We ran PET-MAD-S 1.6 (machine-learned potential) on Zr2Rh2SbAs (P-4m2) and found that its Hill shear modulus is 59.30 GPa, its VRH-averaged elastic modulus E is 155.8 GPa, its alloy formation enthalpy from the F-43m parent compounds ZrRhSb and ZrRhAs is 13.62 meV atom⁻¹, its polycrystalline Poisson's ratio ν (Hill average) is 0.314, its longitudinal sound velocity vl (polycrystalline) is 5.172 km s⁻¹ and its isotropic aggregate VS is 2.695 km s⁻¹.
When Re substituting for Zn in chalcopyrite ZnSnP2 (I-42d) (1 in 8) is calculated with DFT (LDA) (remark: doubtful), the total spin magnetic moment of the cell is 0.161 μB and the maximum atom-resolved spin moment is 0.049 μB.
When the (100) surface of Mg2YAu (Cmcm) (10.9 Å film) is calculated with DFT (LDA) (remark: doubtful: it includes the strain energy of another functional's geometry), the specific surface energy is 1.2 J/m^2.
We ran MACE-MPA-0 (machine-learned potential) on a neutral magnesium vacancy in CaMgF4 (C2/c) (24-site supercell, all Δμ = 0 relative to the elemental phases) and found that its energy of formation is 11.3 eV.
We ran PET-OMat-S (machine-learned potential) on a neutral tin vacancy (site 5 of 8) in Sn8Ge2S9Se (P1) (40-site supercell, all Δμ = 0 relative to the elemental phases) and found that its energy of formation is 0.5 eV.
We ran r2SCAN-L on SrCaZr2N4 (Imma) (remark: doubtful: it includes the strain energy of another functional's geometry) and found that its alloy formation enthalpy from the Imma parent compounds CaZrN2 and SrZrN2 is 64.77 meV atom⁻¹.
When HfTa3Si2 (Fmm2) is calculated with DFT-r2SCAN, the N(E) within ~0.4 eV of EF is 0.513 states/eV per atom.
We ran DFT-PBEsol on V substituting for Zr (8-fold site) in Zr5Ga3 (P63/mcm) (1 in 20) and found that its substitution energy is 0.5 eV.
We ran DFT (LDA) on a neutral chlorine vacancy in Ca2NCl (P63/mmc) (simulation box of 32 atoms) (remark: doubtful) and found that its total spin magnetic moment of the cell is 0.000 μB and its maximum atom-resolved spin moment is 0.000 μB.
We ran DFT-PBEsol on TiTa2NbC4 (I-4m2) and found that its elastic stiffness coefficient c33 is 730.1 GPa, its elastic stiffness coefficient c44 is 191.3 GPa, its polycrystalline Poisson's ratio ν (Hill average) is 0.208, its longitudinal sound velocity vl (polycrystalline) is 7.699 km s⁻¹, its isotropic aggregate VS is 4.676 km s⁻¹ and its θD^el is 697.6 K.
When neutral antisite gallium on the hafnium sublattice in HfMn4Ga (F-43m) (simulation box of 24 atoms) is calculated with PBEsol+DMFT, the largest paramagnetic-state d-shell local moment at long times is 1.180 μB and the largest instantaneous d-shell magnetic moment is 2.329 μB.
When In substituting for Fe (10-fold site) in Fe2Te (P-3m1) (1 in 16) is calculated with DFT (LDA), the N(E) within ~0.4 eV of EF is 1.054 states/eV per atom, the spin polarization near the Fermi level is -22.83 %, the total spin magnetic moment of the cell is 34.32 μB and the maximum atom-resolved spin moment is 2.462 μB.
We ran DFT-PBEsol on MnFe5Ni4 (P4mm) and found that its elastic stiffness coefficient c13 is 151.3 GPa, its elastic stiffness coefficient c33 is 347.1 GPa, its elastic stiffness coefficient c44 is 118.9 GPa, its maximum atom-resolved spin moment is 2.527 μB, its polycrystalline Poisson's ratio ν (Hill average) is 0.316 and its longitudinal sound velocity vl (polycrystalline) is 6.031 km s⁻¹.
We ran DFT-HSE06 on a neutral Rb interstitial in RbCuF3 (P4/mbm) (30-atom cell) and found that its N(E) within ~0.4 eV of EF is 0.204 states/eV per atom.
When Ca3Ga4Si2(001) surface (C2/m) (16.5 Å thick layer) is calculated with PET-MAD-S 1.6 (machine-learned potential), the specific surface energy is 0.8 J/m^2.
When CaHOF(100) surface (Pmn21) (8.8 Å thick layer) is calculated with DFT (LDA) (remark: doubtful: it includes the strain energy of another functional's geometry), the specific surface energy is 1.0 J/m^2.
We ran DFT-HSE06 on FeF2(110) surface (C2/m) (6.5 Å thick layer) (remark: not the ground state) and found that its EA is 2.6 eV.
When WInO4(010) surface (P21/c) (7.2 Å thick layer) is calculated with r2SCAN+rVV10, the calculated Eg is 0.0 eV.
We ran DFT-HSE06 on the (110) surface of Zr4PtCu (P4/mmm) (4.6 Å film) (remark: doubtful: it includes the strain energy of another functional's geometry) and found that its specific surface energy is 1.8 J/m^2.
When the (11-20) surface of MgCd2ZnSe4 (P3m1) (8.4 Å film) is calculated with r2SCAN+D3(BJ), the calculated Eg is 2.4 eV.
When Y2GaTe (Cmcm) is calculated with MS-PBEl, the calculated Eg is 0.0 eV.
When gallium-site lead in CdGaSbS (R3m) (1 of 7 replaced) is calculated with DFT-HSE06, the calculated widest gap in the density of states around EF is 0.547 eV and the calculated HOMO-LUMO gap is 0.000 eV.
When BaFeCuGa5 (C2/m) is calculated with DFT-r2SCAN (remark: doubtful: it includes the strain energy of another functional's geometry), the formation energy from the elements is -0.2 eV atom⁻¹.
We ran rev-vdW-DF2 on TaW3GeSi7 (P4mm) and found that its N(E) within ~0.4 eV of EF is 0.236 states/eV per atom.